polar orthorhombic HfO2, V_{Hf}-mediated Mg_{Hf} diffusion, q = -6; HSE (remark: The guest and the vacancy have formal charges of one sign, so they may repel, and be kept together only by the definition; this method missed its lab check); [0 0 1] migration barrier: 2.45 eV
BaAg2S2 (space group P-3m1), Cl on S's site, in the growth that favours it most; r²SCAN with HSE06 band edges; defect formation energy of the +1 charge state for E_F at the valence band edge: -0.14 eV; defect formation energy of the 0 charge state for E_F at the valence band edge: 1.81 eV
monoclinic Sn2OF2 (space group C2/m, #12), (110) face, terminated by F over Sn, from the bulk band edges; r²SCAN+rVV10; ionisation energy: 5.43 eV
orthorhombic LuBiO3 (space group Pnma, #62), lutetium vacancy (V_{Lu}), in the growth that favours it most; r²SCAN with HSE06 band edges; defect formation energy of the -3 charge state for E_F at the valence band edge: 5.73 eV
tetragonal La12YSn3 (space group P4/mmm, #123), (001) face, terminated by LaSn over 2 La, LaSn, 2 La and LaSn and, on the other side, terminated by 2 La over LaY; r²SCAN; average surface formation energy: 0.73 J m-2; mean surface stress (f_xx + f_yy)/2 (tension positive): 1.3 N/m
C15 TaCo2 (space group Fd-3m, #227), neutral cobalt vacancy (V_{Co}), Co-rich; r²SCAN; unrelaxed formation energy E_f: 2.48 eV; change in total magnetic moment: -1.3 μ_B
Ti7SiN8 (space group Fm-3m), dilute Al solute; r²SCAN (remark: it replaces Si; with a chemical potential of 0.0 eV for the replaced atom); enthalpy of solution from the pure element: -2.73 eV
monoclinic La2Zr2O7 (space group C2/m, #12), native zirconium interstitial (Zr_{i}); DD-RSH-CAM (remark: further charges may be stable); (+/0) defect level above the top of the valence band: 6.27 eV; (+/0) defect level below the bottom of the conduction band: 0.93 eV; (0/−) defect level above the top of the valence band: 6.74 eV; (0/−) defect level below the bottom of the conduction band: 0.46 eV; (−/3−) defect level above the top of the valence band: 6.97 eV; (−/3−) defect level below the bottom of the conduction band: 0.23 eV
monoclinic Mg2Ti3O8 (space group C2/m, #12), (110) face, terminated by O over O and MgTi; r²SCAN; surface energy per unit area: 0.98 J m-2
Ga2TeS2 (space group I41md), Te on Ga's site; r²SCAN+rVV10 with HSE06 band edges (remark: further charges may be stable); N_unpaired (q = +1): 0.00; N_unpaired (q = 0): 1; N_unpaired (q = -1): 0.00; N_unpaired (q = -3): 0.00
orthorhombic Ho2Ni2Pb (space group Cmmm, #65), (010) face, terminated by a half layer of Pb over Ho; r²SCAN; tensile surface stress τ averaged over in-plane directions: 1.1 N/m
monoclinic ZrO2 (space group P21/c), Hf on Zr's site next to Mg on Zr's site; PBE0; pair binding energy (Hf_{Zr}^0 + Mg_{Zr}^0 → (Hf_{Zr}–Mg_{Zr})^0, energy cost of separating the pair): 0.00 eV; pair binding energy (Hf_{Zr}^0 + Mg_{Zr}^2- → (Hf_{Zr}–Mg_{Zr})^2-, energy cost of separating the pair): 0.03 eV